Calculated properties

NiIrY2 (P21/m, #11), (010)-oriented surface, 8.1 Å thick film
functional: r2SCAN+rVV10
work function: 3.44 eV

Pd4Ag (Immm), (001) surface, 13.8 Å film
functional: HSE06
work function: 5.09 eV

NiPo (P63/mmc, #194), (10-10)-oriented surface, 10.8 Å thick film
functional: v2-sregTM
work function: 4.38 eV

Pd7Mo (I4/mmm, #139), (100)-oriented surface, 9.7 Å thick film
functional: vdW-DF3-opt2
work function: 5.20 eV

Cr3Pd2 (I4/mmm), (110) surface, 3.9 Å film
functional: LDA
remark: doubtful: the cells may be in different spin or electronic states, so their differences needn't come from the stated change
work function: 5.22 eV

Al3Co (P-3m1, #164), (10-10)-oriented surface, 14.6 Å thick film
functional: BLYP
work function: 3.32 eV

Zr3MoC2N2 (Cm), (010) surface, 6.4 Å film
functional: PBEsol
work function: 3.27 eV

MnBiSe3 (P21/m, #11), (010)-oriented surface, 12.7 Å thick film
functional: HSE06
work function: 5.08 eV

FeCoScGe2 (I-4m2, #119), (100)-oriented surface, 3.9 Å thick film
functional: LDA
remark: doubtful
work function: 4.37 eV

Fe4NbTi (P-3m1, #164), (10-10)-oriented surface, 12.1 Å thick film
functional: PBEsol
remark: doubtful
work function: 4.22 eV

Sr2PbGe2 (Cmmm), (100) surface, 4.0 Å film
functional: r²SCAN
work function: 3.47 eV

AuPd2Hf2, (001)-oriented film, approximately 10 Å thick, indexed in the unit cell of the ordered structure
functional: r²SCAN
work function: 4.26 eV

PdZn3 (I4/mmm), (100) surface, 5.5 Å film
functional: HSE06
work function: 4.28 eV

Al2InZn2, (100)-oriented film, roughly 10 angstroms thick, using the ordered phase's crystallographic axes, outermost indium atoms replaced by tin
functional: r²SCAN
work function: 4.50 eV

RuNbGe (P-6m2, #187), (11-20)-oriented surface, 8.5 Å thick film
functional: PBEsol
work function: 4.48 eV

Au3Mn (P63/mmc, #194), (0001)-oriented surface, 7.0 Å thick film
functional: optPBE-vdW
remark: not the ground state
work function: 4.99 eV